We ran HSE06 (relaxed in HSE06) on N occupying the oxygen site in a-InGaZnO₄ (at an O site originally bonded to Ga at 1.92 Å, Zn at 2.00 Å, Ga at 2.11 Å, In at 2.25 Å) (remark: a learned potential made the glass; not checked against measurements, and a related check on crystals missed; the RPA puts such levels lower in energy; one site in one model) and found that its transition level below conduction band (+1/-1) is 1.04 eV.

We ran RPBE-D3//r2SCAN+rVV10 on SiCl₂ on clean Si(100)-p(2×2) with buckled dimers (coverage 0.85 per nm², intact) (remark: the same calculation in r2SCAN+rVV10 missed its lab check; at best metastable, as a reacted form is lower in r2SCAN+rVV10) and found that its adsorption energy (negative if bound) is -2.17 eV.

When HfCl₄ on clean ZrN(100) (coverage 0.73 per nm², intact) is calculated with rev-vdW-DF2 (remark: the same calculation in r2SCAN+rVV10 missed its lab check), the adsorption energy (negative if bound) is -4.36 eV.

When t-ZrO₂:Ca (P42/nmc) with 3.12% Ca on the cation sublattice and 1.56% charge-compensating V_O on the O sublattice (stress-free, one quasi-random Zr31CaO63 cell) is calculated with DFT-LDA (remark: the same calculation in r2SCAN+rVV10 missed its lab check), the mean static permittivity (at fixed strain) is 38.5, the lowest principal static permittivity (at fixed strain) is 21.6, the middle principal static permittivity (at fixed strain) is 46.0 and the highest principal static permittivity (at fixed strain) is 48.0.

When the reaction MoOCl4 → MoOCl3* + Cl* on clean (0001) surface of cobalt (0.84 nm² cell, gas at 10 Pa) is calculated with transition-state theory on rev-vdW-DF2//r2SCAN+rVV10 (remark: this method missed its lab check on sticking probabilities; a lower path may exist; its electronic state is in doubt; the adsorbed molecule has a nearly broken bond; with estimated vibrations), the Arrhenius activation energy of the reaction from the adsorbed state (250 °C) is 0.23 eV, the log10 of the rate constant of the reaction from the adsorbed state in s⁻¹ (250 °C) is 10.3 and the log10 of the forward rate per site in s⁻¹, ignoring the reverse reaction (250 °C) is 4.2.

When Si–C bond cleavage by HF in the low-k organosilicate cluster model SiF₃-CH₃ in aqueous solution (3 further explicit waters, etchant at 1 mol/L, associative path) is calculated with B3LYP-D4/C-PCM (remark: this method missed its lab check), the Gibbs energy rise at 25 °C (between the two points that set ωB97M-V's barrier) is 154.4 kJ/mol.

When the Hᵢ-Ga_{Si} complex in α-quartz SiO₂ (charge -1, spin 1/2, about C1 symmetry, nucleus: O with 1 Si at 1.58 Å and 1 Ga at 1.84 Å, 1.84 Å from the atom with the most spin) is calculated with r2SCAN on HSE06 geometries (remark: this charge is never the stable one; in a test radical the isotropic part was over 25% off the all-electron value), the isotropic ¹⁷O hyperfine coupling a is -65.5 MHz and the axial ¹⁷O hyperfine coupling b (A∥ = a + 2b) is -13.5 MHz.

When a C atom (in C5MoO5; bonded to O and Mo, and to Cu of the surface; one of 2 alike) of the adsorbed product of the step Mo(CO)6 → Mo(CO)5* + CO* on pristine copper (111) substrate (coverage 1.14 per nm²) is calculated with r2SCAN+rVV10 (remark: the product may have lower forms), the bond length C-O is 1.15 Å, the bond length C-Mo is 2.06 Å, the bond length C-Cu (to the surface) is 2.45 Å and the height above the adsorbate-free surface's top heavy atom is 2.6 Å.

When the aqueous equilibrium [TaO(OH)3(H2O)2] + C5H8O2 ⇌ [Ta(C5H7O2)(OH)4] + 2 H2O (ligand, in any protonation state: acetylacetonate) is calculated with LC-ωPBE-D3(BJ)/SMD//B3LYP-D4 with no outer waters (remark: not checked against measurements, and ωB97M-V/SMD's mean absolute error on binding constants is 8.1 log units), the log10 of the equilibrium constant at 25 °C is 7.5.

We ran RPBE//r2SCAN+rVV10 on the reaction C6H13S* + H2 → HexSH + H* at a full inhibitor layer of hexanethiol (bound by HexSH → C6H13S* + ½ H2; 5.7 per nm²) on clean (0001) surface of ruthenium (1.57 nm² cell) (remark: r2SCAN+rVV10 missed its lab check on layers' densities and losses) and found that its reaction energy (from the separated reactants to the adsorbed products) is 1.16 eV, its reaction energy (from the separated reactants to the separated products) is -0.40 eV, its reaction energy (from the separated reactants to the separated products, with the surface annealed) is -0.15 eV and its desorption energy of the gaseous product is -1.56 eV.

We ran DFT (r2SCAN) on the Sc_{Ga}-Mg_{Ga} complex in wurtzite GaN (P6₃mc) (charge -1, Cs symmetry, local vibrational mode: the 2nd highest of 3, in a phonon gap) (remark: its lab check passed, but had no case like this) and found that its isotope shift of the harmonic wavenumber (²⁶Mg in place of ²⁴Mg at the defect's Mg) is -5.8 cm-1.

We ran ωB97M-V/SMD//B3LYP-D4 on the aqueous cleavage of the Si-O bond of SiF3-OSi(OH)3 (a cluster model of SiO2) by water (helped by NH4⁺) (3 further explicit waters, etchant at 1 mol/L, an alternative to the lowest path found, associative path) (remark: this method missed its lab check) and found that its Gibbs energy barrier at 25 °C (largest rise from the reactants or any minimum reached first) is 40.8 kJ/mol.

We ran rev-vdW-DF2 with HSE06 band edges on Ta_{Ge} in zinc-blende Ge₀.₅Si₀.₅ (F4̄3m) (with the pure elements as reservoirs) (remark: not checked against measurements) and found that its formation energy with Fermi level in mid gap is 3.44 eV and its most stable charge with Fermi level in mid gap is 0.00 e.

When an O atom (neighbours Ga at 1.81 Å (which has 4 O), In at 2.01 Å (4 O), Zn at 2.02 Å (4 O); 1.88 Å from the defect) at an O vacancy (charge +2; the missing O was bonded to 2 In, 1 Ga and 1 Zn; nearest metals Ga at 2.1 Å, Zn at 2.4 Å, In at 2.4 Å, In at 2.6 Å and Ga at 3.2 Å) in amorphous 2:1:2 indium-gallium-zinc oxide is calculated with r2SCAN with half a core hole (remark: such values missed their lab check; a learned potential made the glass), the shift of the onset of the O K-edge absorption (relative to the same atom without the defect) is 0.22 eV and the shift of the centroid of the O K-edge absorption (relative to the same atom without the defect) is 0.11 eV.

We ran r2SCAN-D4/SMD//B3LYP-D4 on the aqueous cleavage of the Si-Si bond of SiF3-SiH3 (a cluster model of silicon) by HF2⁻ (3 further explicit waters, etchant at 1 mol/L, associative path) (remark: this method missed its lab check; the change with temperature is unreliable) and found that its log10 of the Eyring rate per bond in s⁻¹ (80 °C, 1 mol/L of etchant) is 5.0.

We ran harmonic transition-state theory on r2SCAN+rVV10//rev-vdW-DF2 on SiF* + H* → Si* + HF* on Ni₂Si(100) (δ phase, Ni termination, cell axes b < a < c) (remark: the same calculation in rev-vdW-DF2 missed its lab check on barriers) and found that its log10 of the forward rate constant in s⁻¹ (200 °C, per site at unit coverages) is -6.1, its log10 of the forward rate constant in s⁻¹ (300 °C, per site at unit coverages) is -2.8 and its log10 of the forward rate constant in s⁻¹ (400 °C, per site at unit coverages) is -0.5.

When thermal ALD of Ir on Ir(111) from IrCl(CO)3, then NH3, then H2 (doses: 10 Pa for 2 s then 100 Pa for 10 s then 100 Pa for 10 s, with 5 s purges) is calculated with a mean-field microkinetic model on r2SCAN+rVV10//rev-vdW-DF2 (worse than guessing on published processes) (remark: this model missed its lab check; the model has no sink for the precursor's carbon, so any that stays limits growth), the lowest temperature of the ALD window (scanned from 50 to 400 °C) is 125 °C.

We ran r2SCAN+rVV10 on wurtzite GaN with Ca on 25% of the cation sites and Zr on 25% of the cation sites (stress-free, one quasi-random Ga24Ca12Zr12N48 cell) and found that its volume per cation site is 27.44 Å³, its c/a ratio is 1.521 and its mean internal parameter u is 0.3965.

We ran ωB97M-V//ωB97X-D3(BJ) on the gas-phase dissociative ionization e⁻ + ZrMe → Zr + CH3⁺ + 2 e⁻ (remark: not checked against measurements; a ground state's spin is unsure; an atom's spin-orbit lowering may be too small) and found that its thermochemical threshold energy at 0 K is 12.34 eV.

When Nb(CH₃)₃Cl₂* → Nb(CH₂)(CH₃)₂Cl₂* + H* on the Si-terminated NbSi₂(101̄2) surface is calculated with harmonic transition-state theory on r2SCAN+rVV10//rev-vdW-DF2 (remark: the same calculation in rev-vdW-DF2 missed its lab check on barriers; a bond is so stretched that an adsorbate may be little more than its pieces; the barrier may be too low, as DFT didn't follow the whole path), the log10 of the backward rate constant in s⁻¹ (300 °C, per site at unit coverages) is -0.8.

When Al₀.₇₅Sc₀.₂₅N (wurtzite), Ga content 8.33% of cation sites (stress-free, one quasi-random Al32Sc12Ga4N48 cell) is calculated with DFT (PBEsol), the static permittivity perpendicular to c (at fixed strain) is 9.75 and the static permittivity along c (at fixed strain) is 12.76.

We ran r2SCAN-D4//ωB97X-D3(BJ) on the gas-phase dissociative electron attachment e⁻ + CuCl(OH) → Cu(OH) + Cl⁻ (remark: not checked against measurements; the double hybrid and the other functionals disagree) and found that its thermochemical threshold energy at 0 K is 0.08 eV.

When the gas-phase dissociation ZnMe(OEt)⁺ → ZnMe⁺ + OEt is calculated with ωB97M-V//ωB97X-D3(BJ) (remark: not checked against measurements; a structure keeps a stray imaginary mode), the dissociation energy at 0 K is 2.05 eV.

When Ti6O (P-31c) (r2SCAN structure) is calculated with HSE06 + Boltzmann transport with a constant mean free path (remark: the same calculation in r2SCAN missed its lab check), the apparent carrier density from the size of the mean Hall coefficient at 295 K is 2.24 ×10²² cm⁻³ and the Hall mobility at 295 K per nm of mean free path is 1.11 cm²/(V s).